InCdTiCl6 [P312] / optB86b-vdW / net spin moment 0.11 μB per atom
D022 VPd3 / optPBE-vdW (remark: not the ground state) / net spin moment 0.17 μB per atom
Li4CoSn2S7 [C2] / HSE06 / net spin moment 0.21 μB per atom
CoRuCu16 [C2/m] / SOGGA / net spin moment 0.09 μB per atom